DFT results

A neutral silicon vacancy ($\mathrm{V_{Si}}$) in cubic TiSiO$_4$ (titanium orthosilicate) (F-43m, no. 216) (supercell of 24 atoms) was studied in DFT (PBEsol), where its average outward displacement of the defect's nearest neighbors equals -0.052 Å and its displacement d$_{max}$ of the most displaced host atom equals 0.052 Å.